First-principles data

Within HISS, SbRh3 (space group Pm-3m) (+2.4% biaxial strain in the (001) plane) is found to have a minimum optical phonon frequency ω_min at the Γ point (imaginary modes negative) of 111.8 cm-1.